First-principles data

Crystal, Symmetry, System, Functional, Remark, Hole effective mass m_h* harmonically averaged over directions [m0]
Ca2ZrO4, "I4/mmm, No. 139", -, vdW-DF, -, 1.469
Ba2BiAsO6, Fm-3m, -, PBEsol, doubtful, 0.739
H2CdF4, "C2/m, No. 12", at 5 gigapascals, LDA, doubtful, 2.551
SnPt2Se6, "C2/m, No. 12", -, rev-vdW-DF2, doubtful: the gap is so narrow that the bands may be inverted, 0.348